[B2GP-PLYP-D3(BJ)//ωB97X-D3(BJ)] gas-phase electron-impact dissociative ionization CH₂FCH₂F + e⁻ → CH₂FCH₂⁺ (rearranged) + F + 2e⁻, parent molecule: 1,2-difluoroethane (remark: this method's mean absolute error is over its lab check's limit): 0 K thermochemical threshold energy = 12.38 eV
[CCSD(T)//ωB97X-D3(BJ)] reaction OsOCl₃(g) + e⁻ → OsOCl₂(g) + Cl⁻(g) (remark: not checked against measurements; some of this molecule's thresholds have a large triples correction): 0 K thermochemical threshold energy = -1.12 eV
[PBE0-D3(BJ)//ωB97X-D3(BJ)] dissociative attachment of a free electron to SbOCl (gas phase, products SbCl⁻ and O) (remark: not checked against measurements): 0 K thermochemical threshold energy = 2.78 eV
[r2SCAN-D4//ωB97X-D3(BJ)] the gas-phase dissociative electron attachment e⁻ + SiI3 → SiI2 + I⁻ (remark: not checked against measurements): 0 K thermochemical threshold energy = -1.20 eV
[ωB97M-V//ωB97X-D3(BJ)] the gas-phase dissociative electron attachment e⁻ + RuOF3 → RuF3 + O⁻ (remark: not checked against measurements; unsure, as CCSD(T) disagrees): 0 K thermochemical threshold energy = 2.26 eV
[B2GP-PLYP-D3(BJ)//ωB97X-D3(BJ)] gas-phase dissociative electron attachment e⁻ + BBr3(SMe2) → BBr2(SMe2)⁻ (as loosely held pieces) + Br (remark: not checked against measurements; a ground state's spin is unsure): 0 K thermochemical threshold energy = 3.25 eV
[B2GP-PLYP-D3(BJ)//ωB97X-D3(BJ)] gas-phase dissociative electron attachment e⁻ + EtNH2 → NHEt + H⁻, parent molecule: ethylamine (remark: not checked against measurements): 0 K thermochemical threshold energy = 3.61 eV
[B2GP-PLYP-D3(BJ)//ωB97X-D3(BJ)] gas-phase dissociative ionization e⁻ + HfEt(NMe2) → Hf(NMe2)⁺ + C2H5 + 2 e⁻ (remark: not checked against measurements; the spin-orbit correction may lower a closed shell slightly too much): 0 K thermochemical threshold energy = 8.62 eV